Relaxed structures from a DFT study of B on Al's site next to Hf on Al's site in AlN (P63mc)

They can include metastable forms and reference structures, such as a clean host or a free molecule. Learned potentials proposed many of the starting structures, and made any amorphous part.

A periodic cell (Al148BHfN150, charge +1), relaxed in r2SCAN:
300
Lattice="15.5355 0 0 -7.7677 13.4541 0 0 0 14.9367" pbc="T T T"
Al 12.424 1.741 0.004
Al -0.001 1.799 0.002
Al 3.097 1.799 0.001
Al 6.178 1.849 0.008
Al 9.377 1.795 0.009
Al 1.549 4.487 0
Al 4.654 4.499 0.002
Al 10.884 4.484 0.005
Al -3.115 7.161 0.003
Al 0.006 7.181 -0.001
Al 3.115 7.164 0.003
Al 9.319 7.175 0.001
Al -1.584 9.817 0.007
Al 1.629 9.848 0.008
Al -4.676 9.86 0.001
Al 4.634 9.904 0.006
Al 7.757 9.872 0.003
B 3.184 12.541 0.03
Al -6.248 12.559 0.001
Al -3.17 12.559 0.005
Al 6.176 12.579 0.011
N 3.116 12.55 1.691
N 0.002 1.797 1.9
N 3.108 1.794 1.9
N 6.213 1.796 1.901
N 9.321 1.788 1.895
N 12.431 1.789 1.896
N -1.555 4.483 1.897
N 1.553 4.487 1.899
N 4.66 4.486 1.902
N 7.771 4.481 1.898
N 10.877 4.483 1.901
N -3.108 7.174 1.902
N 0 7.182 1.897
N 3.108 7.173 1.901
N 6.214 7.178 1.898
N 9.322 7.175 1.9
N -4.661 9.866 1.901
N -1.555 9.867 1.9
N 1.561 9.865 1.896
N 4.657 9.866 1.897
N 7.767 9.868 1.901
N -6.219 12.558 1.9
N -3.109 12.556 1.9
N 6.216 12.564 1.901
N 0.003 12.56 1.951
Al 10.883 0.873 2.435
Al 4.655 11.668 2.438
Al 1.551 0.898 2.492
Al 4.655 0.899 2.499
Al 7.766 0.932 2.522
Al 13.988 0.9 2.491
Al 0 3.589 2.491
Al 3.105 3.59 2.492
Al 6.213 3.597 2.497
Al 9.326 3.591 2.492
Al 12.429 3.584 2.487
Al -1.553 6.277 2.489
Al 1.553 6.278 2.491
Al 4.663 6.28 2.493
Al 7.768 6.28 2.488
Al 10.874 6.277 2.493
Al -3.114 8.963 2.497
Al 0.002 8.969 2.493
Al 3.116 8.96 2.495
Al 6.214 8.971 2.487
Al 9.318 8.968 2.491
Al -1.581 11.645 2.521
Al -4.671 11.658 2.495
Al 1.609 11.652 2.469
Al 7.764 11.66 2.491
N 1.554 0.897 4.391
N 4.663 0.896 4.397
N 7.767 0.9 4.401
N 10.873 0.877 4.35
N 13.984 0.899 4.385
N 0 3.588 4.39
N 3.107 3.588 4.391
N 6.215 3.586 4.394
N 9.323 3.583 4.389
N 12.427 3.585 4.386
N -1.552 6.279 4.388
N 1.553 6.28 4.39
N 4.661 6.279 4.391
N 7.767 6.277 4.388
N 10.875 6.277 4.391
N -3.106 8.97 4.394
N 0.002 8.975 4.391
N 3.107 8.968 4.388
N 6.213 8.971 4.386
N 9.321 8.969 4.39
N -4.66 11.661 4.393
N -1.554 11.659 4.403
N 1.572 11.667 4.364
N 4.646 11.669 4.351
N 7.766 11.66 4.388
Al 0 1.795 4.981
Al 3.105 1.795 4.982
Al 6.212 1.797 4.995
Al 9.331 1.79 4.976
Al 12.426 1.788 4.963
Al -1.554 4.483 4.979
Al 1.552 4.485 4.98
Al 4.66 4.486 4.982
Al 7.77 4.485 4.982
Al 10.877 4.483 4.98
Al -3.107 7.173 4.981
Al 0 7.175 4.981
Al 3.108 7.174 4.982
Al 6.215 7.178 4.98
Al 9.321 7.175 4.98
Al -4.663 9.865 4.983
Al -1.554 9.862 4.993
Al 1.559 9.868 4.977
Al 4.66 9.872 4.965
Al 7.766 9.866 4.979
Al -6.218 12.558 4.982
Al -3.11 12.558 4.994
Al 0.008 12.556 4.977
Al 3.114 12.558 4.986
Al 6.209 12.558 4.964
N -0.002 1.793 6.881
N 3.107 1.794 6.881
N 6.219 1.791 6.894
N 9.324 1.789 6.878
N 12.426 1.791 6.866
N -1.555 4.484 6.879
N 1.553 4.485 6.88
N 4.661 4.485 6.881
N 7.77 4.484 6.881
N 10.875 4.482 6.88
N -3.106 7.175 6.88
N 0 7.177 6.88
N 3.107 7.178 6.881
N 6.215 7.177 6.88
N 9.321 7.175 6.88
N -4.662 9.866 6.881
N -1.552 9.869 6.892
N 1.555 9.872 6.878
N 4.661 9.87 6.867
N 7.766 9.867 6.88
N -6.216 12.557 6.881
N -3.104 12.555 6.893
N 0.004 12.555 6.88
N 3.106 12.556 6.881
N 6.211 12.557 6.866
Al 1.551 0.897 7.469
Al 4.657 0.899 7.472
Al 7.773 0.893 7.48
Al 10.88 0.899 7.465
Al 13.978 0.895 7.465
Al -0.001 3.588 7.469
Al 3.106 3.589 7.469
Al 6.215 3.592 7.471
Al 9.323 3.587 7.468
Al 12.429 3.583 7.467
Al -1.553 6.277 7.469
Al 1.554 6.279 7.469
Al 4.662 6.28 7.468
Al 7.768 6.28 7.47
Al 10.874 6.277 7.467
Al -3.11 8.967 7.47
Al 0.004 8.968 7.47
Al 3.112 8.972 7.466
Al 6.212 8.972 7.468
Al 9.319 8.969 7.469
Al -4.665 11.658 7.471
Al -1.549 11.662 7.481
Al 1.553 11.66 7.476
Al 4.666 11.658 7.463
Al 7.763 11.661 7.466
N 1.552 0.897 9.37
N 4.657 0.899 9.371
N 7.774 0.889 9.399
N 10.88 0.899 9.359
N 13.978 0.894 9.371
N -0.001 3.588 9.37
N 3.106 3.589 9.369
N 6.216 3.591 9.37
N 9.322 3.584 9.371
N 12.429 3.582 9.371
N -1.553 6.277 9.371
N 1.554 6.28 9.37
N 4.662 6.28 9.368
N 7.767 6.279 9.371
N 10.874 6.277 9.368
N -3.11 8.968 9.369
N 0.005 8.968 9.372
N 3.112 8.974 9.371
N 6.21 8.973 9.372
N 9.319 8.969 9.369
N -4.665 11.659 9.371
N -1.545 11.665 9.397
N 1.551 11.661 9.383
N 4.666 11.658 9.357
N 7.762 11.662 9.37
Al 6.207 1.8 9.949
Al -1.555 9.854 9.95
Al 3.121 12.561 9.932
Al -0.003 1.794 9.956
Al 3.102 1.797 9.958
Al 9.34 1.795 9.96
Al 12.427 1.791 9.967
Al -1.555 4.482 9.959
Al 1.552 4.485 9.957
Al 4.659 4.488 9.955
Al 7.77 4.486 9.958
Al 10.878 4.484 9.956
Al -3.109 7.171 9.955
Al 0.001 7.172 9.96
Al 3.109 7.175 9.953
Al 6.214 7.179 9.959
Al 9.321 7.175 9.957
Al -4.665 9.864 9.957
Al 1.559 9.861 9.958
Al 4.663 9.875 9.967
Al 7.766 9.868 9.957
Al -6.221 12.558 9.957
Al -3.118 12.561 9.951
Al 0.01 12.551 9.99
Al 6.209 12.555 9.965
N 6.205 1.802 11.849
N -1.557 9.85 11.85
N 3.127 12.562 11.812
N -0.004 1.794 11.856
N 3.103 1.796 11.86
N 9.35 1.789 11.869
N 12.418 1.782 11.877
N -1.558 4.481 11.862
N 1.551 4.486 11.858
N 4.658 4.488 11.855
N 7.773 4.482 11.863
N 10.879 4.484 11.856
N -3.109 7.17 11.856
N 0 7.179 11.864
N 3.109 7.175 11.854
N 6.213 7.182 11.862
N 9.322 7.175 11.858
N -4.663 9.865 11.859
N 1.564 9.865 11.865
N 4.658 9.889 11.879
N 7.765 9.869 11.858
N -6.227 12.558 11.859
N -3.122 12.561 11.852
N 6.2 12.555 11.874
N 0.02 12.546 11.965
Al 1.548 0.898 12.446
Al 4.653 0.901 12.441
Al 7.77 0.949 12.399
Al -0.001 3.588 12.446
Al 3.104 3.592 12.446
Al 6.21 3.601 12.443
Al 9.334 3.591 12.446
Al -1.555 6.276 12.447
Al 1.555 6.279 12.446
Al 4.662 6.281 12.445
Al 7.768 6.282 12.447
Al 10.874 6.276 12.445
Al -3.117 8.957 12.442
Al 0.005 8.972 12.443
Al 3.12 8.959 12.446
Al 9.315 8.968 12.446
Al -1.597 11.632 12.402
Al 1.648 11.648 12.43
Al -4.68 11.658 12.443
Al 7.755 11.66 12.449
Al 10.886 0.852 12.478
Al 13.984 0.898 12.451
Al 12.425 3.579 12.45
Al 6.212 8.979 12.451
Al 4.638 11.686 12.482
N 1.549 0.897 14.347
N 4.662 0.896 14.348
N 13.988 0.901 14.347
N 7.765 1.034 14.309
N -0.001 3.589 14.346
N 3.106 3.591 14.348
N 6.206 3.614 14.343
N 9.346 3.577 14.348
N -1.553 6.279 14.349
N 1.555 6.284 14.347
N 4.663 6.282 14.344
N 7.766 6.282 14.348
N 10.872 6.271 14.346
N -3.125 8.949 14.345
N 3.131 8.946 14.342
N 9.309 8.97 14.347
N -1.657 11.598 14.31
N -4.698 11.656 14.345
N 10.877 0.687 14.415
N 12.415 3.551 14.352
N 0.023 9.013 14.352
N 6.193 9 14.351
N 1.855 11.687 14.369
N 7.724 11.665 14.35
N 4.515 11.77 14.421
Hf 0.059 12.552 14.848
Al -1.559 4.472 14.935
Al 7.775 4.486 14.935
Al 6.209 7.19 14.935

A periodic cell (Al148BHfN150, net moment 1 μB), relaxed in r2SCAN:
300
Lattice="15.5355 0 0 -7.7677 13.4541 0 0 0 14.9367" pbc="T T T"
Al 0.006 1.792 0.004
Al 3.094 1.792 0.002
Al -1.549 4.484 0.008
Al 1.549 4.485 0.001
Al 4.648 4.488 0
Al 10.892 4.536 -0.001
Al 7.713 4.557 0.018
Al -3.096 7.192 0.005
Al 0.008 7.187 0
Al 3.1 7.17 0.004
Al 6.191 7.208 0.005
Al 9.317 7.191 0
Al -4.66 9.87 0.001
Al -1.544 9.862 0.005
Al 1.594 9.894 0.005
Al 4.626 9.877 0.016
Al 7.756 9.873 0.004
B 3.177 12.485 0.043
Al 6.163 12.559 0.005
N 3.126 12.529 1.716
N 0.006 1.794 1.903
N 3.109 1.793 1.903
N 6.219 1.796 1.894
N 9.35 1.806 1.931
N 12.44 1.789 1.887
N -1.55 4.486 1.906
N 1.553 4.484 1.902
N 4.659 4.484 1.902
N 7.758 4.497 1.915
N 10.879 4.497 1.899
N -3.103 7.182 1.905
N 0.002 7.177 1.901
N 3.105 7.169 1.904
N 6.209 7.18 1.905
N 9.321 7.179 1.903
N -4.658 9.868 1.901
N -1.548 9.868 1.903
N 1.559 9.859 1.9
N 4.659 9.851 1.909
N 7.766 9.866 1.903
N -6.214 12.556 1.899
N -3.1 12.557 1.896
N 0.012 12.564 1.89
N 6.215 12.556 1.9
Al 10.905 0.857 2.444
Al 1.582 11.663 2.432
Al 4.653 11.654 2.444
Al 1.556 0.895 2.492
Al 4.663 0.896 2.489
Al 7.771 0.9 2.487
Al 13.99 0.895 2.487
Al 0.001 3.587 2.493
Al 3.105 3.587 2.492
Al 6.211 3.59 2.496
Al 9.327 3.612 2.499
Al 12.429 3.584 2.48
Al -1.551 6.28 2.492
Al 1.552 6.276 2.493
Al 4.659 6.278 2.494
Al 7.764 6.291 2.5
Al 10.878 6.289 2.494
Al -3.103 8.974 2.493
Al 0.005 8.97 2.488
Al 3.107 8.96 2.494
Al 6.214 8.97 2.496
Al 9.322 8.974 2.491
Al -4.658 11.662 2.486
Al -1.544 11.663 2.485
Al 7.767 11.66 2.487
N 1.555 0.895 4.391
N 4.664 0.897 4.389
N 7.77 0.898 4.382
N 10.883 0.874 4.355
N 13.985 0.896 4.385
N 0 3.586 4.393
N 3.107 3.587 4.392
N 6.215 3.586 4.395
N 9.323 3.592 4.393
N 12.426 3.583 4.385
N -1.553 6.279 4.392
N 1.553 6.277 4.393
N 4.661 6.278 4.394
N 7.767 6.282 4.398
N 10.876 6.281 4.394
N -3.105 8.972 4.392
N 0.002 8.97 4.388
N 3.107 8.965 4.39
N 6.215 8.97 4.394
N 9.323 8.971 4.392
N -4.658 11.662 4.388
N -1.546 11.662 4.385
N 1.57 11.667 4.35
N 4.652 11.663 4.357
N 7.768 11.659 4.387
Al 0 1.792 4.98
Al 3.108 1.793 4.979
Al 6.218 1.792 4.982
Al 9.332 1.789 4.959
Al 12.428 1.786 4.967
Al -1.555 4.482 4.977
Al 1.552 4.484 4.982
Al 4.659 4.484 4.982
Al 7.769 4.486 4.985
Al 10.878 4.486 4.983
Al -3.105 7.177 4.982
Al 0.001 7.177 4.982
Al 3.106 7.174 4.983
Al 6.212 7.178 4.985
Al 9.322 7.178 4.984
Al -4.659 9.868 4.98
Al -1.549 9.868 4.978
Al 1.557 9.872 4.964
Al 4.659 9.87 4.968
Al 7.768 9.868 4.982
Al -6.214 12.555 4.979
Al -3.103 12.556 4.976
Al 0.012 12.556 4.963
Al 3.111 12.552 4.977
Al 6.209 12.554 4.965
N -0.002 1.792 6.88
N 3.106 1.793 6.878
N 6.218 1.791 6.883
N 9.325 1.79 6.867
N 12.425 1.789 6.871
N -1.556 4.483 6.878
N 1.552 4.484 6.882
N 4.659 4.484 6.881
N 7.77 4.483 6.885
N 10.874 4.482 6.885
N -3.106 7.175 6.881
N 0 7.176 6.882
N 3.106 7.177 6.883
N 6.213 7.177 6.884
N 9.321 7.177 6.882
N -4.661 9.867 6.88
N -1.551 9.866 6.878
N 1.555 9.869 6.867
N 4.659 9.869 6.87
N 7.767 9.867 6.882
N -6.215 12.555 6.88
N -3.106 12.555 6.876
N 0.005 12.556 6.868
N 3.108 12.558 6.874
N 6.211 12.554 6.867
Al 1.552 0.895 7.468
Al 4.659 0.894 7.465
Al 7.774 0.894 7.468
Al 10.873 0.898 7.471
Al 13.979 0.891 7.466
Al -0.003 3.586 7.47
Al 3.105 3.587 7.469
Al 6.213 3.589 7.467
Al 9.322 3.58 7.475
Al 12.429 3.583 7.468
Al -1.553 6.276 7.471
Al 1.552 6.278 7.472
Al 4.659 6.279 7.471
Al 7.767 6.28 7.471
Al 10.875 6.279 7.47
Al -3.106 8.97 7.468
Al 0.004 8.971 7.468
Al 3.107 8.973 7.467
Al 6.21 8.973 7.47
Al 9.321 8.971 7.471
Al -4.661 11.66 7.469
Al -1.55 11.66 7.463
Al 1.556 11.658 7.463
Al 4.662 11.659 7.465
Al 7.764 11.661 7.47
N 1.55 0.894 9.367
N 4.654 0.893 9.363
N 7.769 0.891 9.38
N 10.868 0.902 9.373
N 13.979 0.889 9.369
N -0.004 3.586 9.371
N 3.104 3.587 9.369
N 6.211 3.59 9.364
N 9.32 3.575 9.386
N 12.429 3.581 9.368
N -1.554 6.275 9.373
N 1.552 6.278 9.371
N 4.658 6.28 9.37
N 7.766 6.281 9.37
N 10.874 6.279 9.368
N -3.107 8.969 9.367
N 0.005 8.971 9.371
N 3.106 8.974 9.372
N 6.208 8.974 9.372
N 9.319 8.97 9.371
N -4.662 11.66 9.371
N -1.553 11.658 9.365
N 1.557 11.657 9.356
N 4.66 11.66 9.36
N 7.761 11.662 9.373
Al 6.204 1.796 9.942
Al 3.108 12.557 9.95
Al -0.004 1.791 9.956
Al 3.102 1.792 9.955
Al 9.32 1.784 9.992
Al 12.428 1.788 9.965
Al -1.559 4.48 9.969
Al 1.549 4.484 9.959
Al 4.657 4.486 9.958
Al 7.764 4.486 9.958
Al 10.88 4.485 9.955
Al -3.107 7.175 9.958
Al -0.001 7.176 9.961
Al 3.105 7.178 9.958
Al 6.21 7.179 9.959
Al 9.32 7.176 9.96
Al -4.661 9.865 9.959
Al -1.553 9.864 9.956
Al 1.556 9.873 9.969
Al 4.657 9.875 9.969
Al 7.764 9.867 9.96
Al 0.007 12.54 9.955
Al -6.219 12.555 9.96
Al -3.107 12.554 9.957
Al 6.204 12.551 9.971
N 6.186 1.8 11.837
N 10.887 4.498 11.849
N 3.111 12.565 11.826
N 0.001 1.791 11.855
N 3.098 1.793 11.854
N 9.297 1.77 11.934
N 12.444 1.781 11.863
N -1.567 4.477 11.871
N 1.548 4.484 11.859
N 4.656 4.488 11.859
N 7.764 4.49 11.853
N -3.104 7.179 11.857
N -0.001 7.179 11.863
N 3.103 7.178 11.858
N 6.206 7.185 11.859
N 9.319 7.178 11.861
N -4.661 9.866 11.859
N -1.553 9.86 11.855
N 1.56 9.883 11.876
N 4.653 9.883 11.875
N 7.764 9.866 11.86
N 0.013 12.523 11.856
N 6.195 12.544 11.88
N -6.221 12.553 11.863
N -3.103 12.553 11.861
Al 1.549 0.895 12.448
Al 4.645 0.896 12.443
Al 7.707 0.861 12.389
Al 13.994 0.888 12.449
Al -0.007 3.585 12.449
Al 3.102 3.587 12.446
Al 6.213 3.591 12.441
Al 9.344 3.62 12.443
Al 1.551 6.278 12.448
Al 4.656 6.282 12.448
Al 7.76 6.288 12.449
Al 10.878 6.29 12.446
Al -3.105 8.97 12.447
Al 9.318 8.973 12.449
Al -1.549 11.647 12.447
Al -4.663 11.659 12.448
Al 10.921 0.873 12.502
Al 12.405 3.565 12.471
Al -1.556 6.276 12.45
Al 0.007 8.977 12.451
Al 3.107 8.969 12.454
Al 6.205 8.98 12.452
Al 1.601 11.683 12.484
Al 4.618 11.677 12.493
Al 7.756 11.657 12.454
N 7.641 0.825 14.272
N 1.55 0.894 14.347
N 4.634 0.893 14.343
N 14.011 0.889 14.343
N -0.001 3.585 14.35
N 3.1 3.586 14.348
N 6.204 3.59 14.347
N 9.278 3.793 14.332
N 1.551 6.276 14.348
N 4.655 6.281 14.35
N 7.739 6.332 14.349
N 10.888 6.318 14.346
N -3.1 8.98 14.348
N 9.316 8.984 14.35
N -1.531 11.645 14.348
N -4.663 11.662 14.348
N 11.028 0.502 14.418
N 12.425 3.571 14.375
N -1.549 6.284 14.353
N 0.023 8.994 14.352
N 3.106 8.954 14.35
N 6.19 9.002 14.352
N 1.728 11.737 14.417
N 4.513 11.694 14.429
N 7.734 11.663 14.353
Hf 9.404 1.776 14.761
Al 12.445 1.73 14.922
Al 6.17 1.793 14.932
Al 0.037 12.525 14.934
Al -6.229 12.555 14.935
Al -3.098 12.553 14.931

A periodic cell (Al148BHfN150, charge -1), relaxed in r2SCAN:
300
Lattice="15.5355 0 0 -7.7677 13.4541 0 0 0 14.9367" pbc="T T T"
Al -0.021 1.766 0.035
Al 3.093 1.783 0.01
Al 6.204 1.785 0.007
Al -1.548 4.495 0
Al 1.545 4.472 0.007
Al 4.655 4.479 0.005
Al 7.763 4.485 0.003
Al -3.107 7.179 0.001
Al 0.004 7.174 0
Al 3.105 7.169 0.008
Al 6.212 7.173 0.008
Al 9.315 7.176 0
Al 1.562 9.844 -0.001
Al -4.666 9.863 0.003
Al -1.55 9.863 0.003
Al 7.756 9.853 0.004
Al -6.234 12.546 0.015
Al 0.016 12.547 0.008
Al 3.159 12.462 0.005
Al 6.173 12.506 0.047
Al -3.11 12.551 0.008
Al 4.666 9.827 0.055
N 12.571 1.976 1.794
N 4.664 9.623 1.844
N -0.038 1.756 1.932
N 3.083 1.775 1.909
N 6.18 1.781 1.906
N 9.197 1.852 1.871
N -1.529 4.533 1.9
N 1.535 4.456 1.905
N 4.65 4.466 1.902
N 7.755 4.49 1.901
N 10.866 4.499 1.903
N 3.074 7.113 1.899
N 6.238 7.12 1.898
N -3.107 7.183 1.904
N -0.001 7.176 1.899
N 9.324 7.172 1.901
N 1.543 9.823 1.892
N 7.774 9.836 1.897
N -4.662 9.863 1.902
N -1.552 9.864 1.903
N 3.257 12.341 1.891
N -6.255 12.535 1.914
N -3.109 12.547 1.908
N 0.047 12.544 1.911
N 6.113 12.48 1.94
Al 1.518 0.879 2.501
Al 4.636 0.888 2.496
Al 7.734 0.894 2.495
Hf 11.021 0.869 2.466
Al -0.017 3.558 2.495
Al 3.095 3.574 2.491
Al 6.206 3.582 2.488
Al 9.295 3.612 2.494
Al 12.459 3.679 2.492
Al -1.545 6.304 2.496
Al 1.539 6.253 2.491
Al 4.657 6.275 2.476
Al 7.771 6.273 2.494
Al 10.872 6.292 2.493
Al 3.131 8.938 2.458
Al 6.194 8.943 2.461
Al -3.108 8.977 2.491
Al 0.003 8.961 2.491
Al 9.317 8.966 2.49
Al 1.624 11.593 2.487
Al 7.691 11.621 2.495
Al -4.681 11.656 2.491
Al -1.536 11.658 2.489
Al 13.88 0.824 2.559
B 4.677 12.47 2.751
N 4.676 11.759 4.25
N 1.56 0.897 4.404
N 4.658 0.895 4.397
N 7.763 0.904 4.4
N 0.003 3.599 4.401
N 3.105 3.585 4.394
N 6.213 3.587 4.393
N 9.315 3.604 4.399
N 12.432 3.603 4.396
N -1.553 6.29 4.398
N 1.549 6.279 4.394
N 4.66 6.277 4.383
N 7.772 6.281 4.396
N 10.877 6.284 4.395
N -3.105 8.976 4.393
N 0 8.975 4.393
N 3.098 8.971 4.373
N 6.231 8.967 4.375
N 9.328 8.971 4.392
N -4.66 11.661 4.392
N -1.545 11.665 4.391
N 1.577 11.672 4.39
N 7.762 11.663 4.398
N 14.015 0.939 4.467
N 10.856 0.953 4.533
Al 4.668 9.923 4.821
Al 0.024 1.811 5.003
Al 3.107 1.793 4.984
Al 6.206 1.795 4.985
Al 9.284 1.828 5.026
Al 12.463 1.819 5.041
Al -1.545 4.497 4.989
Al 1.556 4.491 4.981
Al 4.658 4.489 4.974
Al 7.759 4.496 4.985
Al 10.873 4.492 4.988
Al -3.106 7.184 4.983
Al 0.005 7.183 4.981
Al 3.111 7.187 4.961
Al 6.21 7.186 4.964
Al 9.32 7.181 4.98
Al -4.661 9.869 4.98
Al -1.55 9.871 4.979
Al 1.564 9.87 4.968
Al 7.764 9.867 4.967
Al -6.22 12.556 4.977
Al -3.106 12.555 4.979
Al 0.014 12.56 4.976
Al 3.138 12.567 4.99
Al 6.215 12.582 4.975
N 4.663 9.9 6.796
N 0.016 1.806 6.905
N 3.111 1.796 6.886
N 6.211 1.795 6.887
N 9.304 1.809 6.916
N 12.437 1.814 6.924
N -1.551 4.493 6.89
N 1.558 4.491 6.883
N 4.66 4.486 6.877
N 7.764 4.49 6.886
N 10.874 4.489 6.891
N -3.106 7.181 6.883
N 0.002 7.181 6.881
N 3.11 7.182 6.866
N 6.212 7.181 6.868
N 9.322 7.179 6.881
N -4.658 9.869 6.881
N -1.552 9.871 6.88
N 1.552 9.875 6.87
N 7.773 9.87 6.87
N -6.211 12.561 6.881
N -3.105 12.558 6.881
N 0.004 12.563 6.881
N 3.113 12.56 6.887
N 6.215 12.564 6.882
Al 3.124 8.987 7.423
Al 6.201 8.987 7.423
Al 1.56 0.898 7.477
Al 4.66 0.897 7.473
Al 7.761 0.898 7.486
Al 10.874 0.905 7.469
Al 13.994 0.903 7.476
Al 0.007 3.597 7.479
Al 3.109 3.591 7.47
Al 6.211 3.591 7.471
Al 9.316 3.6 7.489
Al 12.431 3.603 7.493
Al -1.55 6.288 7.471
Al 1.56 6.287 7.463
Al 4.66 6.284 7.455
Al 7.762 6.288 7.463
Al 10.874 6.286 7.471
Al -3.106 8.975 7.47
Al 0.005 8.976 7.464
Al 9.319 8.974 7.465
Al -4.661 11.663 7.47
Al -1.55 11.663 7.468
Al 1.559 11.663 7.466
Al 4.666 11.661 7.461
Al 7.769 11.662 7.459
N 3.112 8.972 9.335
N 6.211 8.973 9.335
N 1.557 0.895 9.376
N 4.66 0.896 9.374
N 7.766 0.896 9.385
N 10.875 0.899 9.374
N 13.984 0.898 9.377
N 0.002 3.592 9.376
N 3.107 3.587 9.372
N 6.212 3.587 9.371
N 9.32 3.591 9.385
N 12.429 3.594 9.39
N -1.553 6.284 9.37
N 1.555 6.279 9.363
N 4.66 6.277 9.356
N 7.768 6.28 9.363
N 10.875 6.284 9.369
N -3.106 8.973 9.37
N 0.002 8.973 9.364
N 9.322 8.971 9.364
N -4.66 11.661 9.371
N -1.552 11.662 9.37
N 1.556 11.664 9.367
N 4.661 11.659 9.361
N 7.771 11.661 9.358
Al 3.11 7.18 9.942
Al 6.211 7.181 9.941
Al 1.562 9.866 9.944
Al 4.662 9.862 9.94
Al 7.762 9.867 9.945
Al 6.217 12.553 9.95
Al 0.003 1.794 9.961
Al 3.106 1.793 9.965
Al 6.211 1.795 9.965
Al 9.325 1.792 9.971
Al 12.428 1.791 9.968
Al -1.547 4.491 9.963
Al 1.556 4.487 9.962
Al 4.659 4.487 9.959
Al 7.763 4.489 9.961
Al 10.872 4.493 9.963
Al -3.106 7.18 9.959
Al 0.004 7.179 9.955
Al 9.318 7.179 9.956
Al -4.662 9.868 9.959
Al -1.551 9.868 9.958
Al -6.216 12.554 9.963
Al -3.107 12.556 9.964
Al 0.002 12.553 9.963
Al 3.111 12.558 9.96
N 3.106 7.168 11.841
N 6.213 7.169 11.839
N 4.661 9.85 11.829
N 1.556 9.863 11.842
N 7.767 9.864 11.843
N 6.216 12.546 11.84
N -0.001 1.789 11.858
N 3.103 1.789 11.864
N 6.211 1.791 11.863
N 9.328 1.786 11.879
N 12.425 1.789 11.879
N -1.546 4.489 11.856
N 1.551 4.479 11.861
N 4.658 4.48 11.858
N 7.764 4.481 11.858
N 10.87 4.492 11.855
N -3.107 7.177 11.858
N 0.002 7.175 11.852
N 9.319 7.176 11.854
N -4.661 9.866 11.859
N -1.553 9.866 11.858
N -6.219 12.553 11.863
N -3.108 12.553 11.864
N 0.002 12.55 11.861
N 3.111 12.554 11.863
Al 7.763 0.889 12.449
Al 13.989 0.874 12.447
Al 9.321 3.591 12.446
Al 12.43 3.601 12.429
Al -1.55 6.283 12.447
Al 1.556 6.276 12.447
Al 4.66 6.279 12.445
Al 7.763 6.279 12.445
Al 10.872 6.284 12.449
Al -3.107 8.971 12.45
Al 0.005 8.969 12.443
Al 3.11 8.962 12.441
Al 6.213 8.962 12.441
Al 9.315 8.97 12.446
Al 4.671 11.635 12.434
Al 1.559 11.651 12.448
Al 1.547 0.891 12.459
Al 4.656 0.893 12.455
Al 10.878 0.881 12.483
Al -0.001 3.579 12.456
Al 3.105 3.584 12.454
Al 6.211 3.586 12.453
Al -4.666 11.659 12.456
Al -1.552 11.658 12.455
Al 7.76 11.653 12.457
N 7.756 0.884 14.343
N 13.985 0.858 14.337
N 9.323 3.591 14.341
N 12.431 3.62 14.314
N -1.553 6.286 14.343
N 1.547 6.264 14.343
N 4.659 6.269 14.343
N 7.77 6.272 14.34
N 10.874 6.284 14.347
N 3.094 8.949 14.32
N 6.23 8.949 14.318
N -3.108 8.972 14.348
N -0.004 8.965 14.34
N 9.323 8.967 14.343
N 1.561 11.646 14.348
N 4.677 11.608 14.305
N 1.543 0.887 14.358
N 4.652 0.89 14.352
N 10.885 0.873 14.426
N -0.011 3.568 14.357
N 3.101 3.577 14.352
N 6.212 3.579 14.351
N -4.667 11.659 14.356
N -1.55 11.659 14.356
N 7.755 11.651 14.357
Al 9.291 1.8 14.929
Al 12.477 1.83 14.871
Al 10.874 4.49 14.933
